First-principles data

LDA predicts that InAgAu2 (P3m1) has a N(E) within ~0.2 eV of E_F of 0.246 states/eV per atom and a mean Fermi speed of 10.38 10⁵ m/s. LDA gives MgAgAs-type NiErSb ((001) in-plane biaxial strain of -2.25%, no out-of-plane cell relaxation) (remark: doubtful) a N(E) within ~0.2 eV of E_F of 3.870 states/eV per atom. PBE predicts that CSi3 (P3m1) ((0001)-plane biaxial strain: +2.4%) has a N(E) within ~0.2 eV of E_F of 0.110 states/eV per atom and a ⟨σ_∥⟩ (tension positive) of 5.294 GPa. PBE predicts that NaCl-type YSe has a N(E) within ~0.2 eV of E_F of 0.522 states/eV per atom, a mean Fermi speed of 8.101 10⁵ m/s, a Hill-averaged shear modulus G_H of 30.03 GPa, a Hill Young's modulus E_H of 79.95 GPa, an elastic stiffness c11 of 191.1 GPa and an elastic stiffness c12 of 22.88 GPa. r²SCAN+rVV10 predicts that SrSnNbTiO6 (F-43m) has a N(E) within ~0.2 eV of E_F of 0.263 states/eV per atom. PBE predicts that BiSn (Cmce) (under uniaxial strain of -2.25% in the [010] direction, other dimensions fixed) has a N(E) within ~0.2 eV of E_F of 0.536 states/eV per atom, a strain energy E_s of 4.523 meV per atom and a uniaxial stress (tension positive) of -2.185 GPa. revTPSS gives Fe2Mn (P-3m1) ((10-10) in-plane biaxial strain of +1.5%, no out-of-plane cell relaxation) a N(E) within ~0.2 eV of E_F of 1.054 states/eV per atom, a mean Fermi speed of 3.046 10⁵ m/s, a degree of spin polarisation around E_F of 52.09 % and a largest on-site spin moment of 2.133 μ_B. PBEsol gives ReMnAl2Si2 (P-4m2) (remark: not the ground state) a N(E) within ~0.2 eV of E_F of 0.408 states/eV per atom, a degree of spin polarisation around E_F of -11.13 % and a largest on-site spin moment of 2.290 μ_B. LDA predicts that ordered Al0.5In0.5 (P4/mmm) has a N(E) within ~0.2 eV of E_F of 0.414 states/eV per atom and a mean Fermi speed of 14.51 10⁵ m/s. PBEsol predicts that Ag3As (Pmm2) ((001)-plane biaxial strain: +1%) has a N(E) within ~0.2 eV of E_F of 0.292 states/eV per atom, a mean Fermi speed of 7.793 10⁵ m/s, a strain energy E_s of 1.237 meV per atom and a ⟨σ_∥⟩ (tension positive) of 1.157 GPa. PBEsol predicts that ordered Zr0.5Ti0.5Si (Pmmn) has a N(E) within ~0.2 eV of E_F of 0.422 states/eV per atom. PBE+D3(BJ) predicts that In2HN (R3m) (fixed Li2HN cell) has a N(E) within ~0.2 eV of E_F of 0.166 states/eV per atom and a mean Fermi speed of 3.605 10⁵ m/s. PBE+D3(BJ) predicts that ReSnS3Se (P3m1) has a N(E) within ~0.2 eV of E_F of 0.493 states/eV per atom. LDA predicts that InPN2 (P3m1) has a N(E) within ~0.2 eV of E_F of 0.140 states/eV per atom. PBE gives In3N2As (Imm2) ((001)-plane biaxial strain: -2%) a N(E) within ~0.2 eV of E_F of 0.111 states/eV per atom. r²SCAN+rVV10 gives B1 ZnTe a N(E) within ~0.2 eV of E_F of 0.421 states/eV per atom and a mean Fermi speed of 6.461 10⁵ m/s.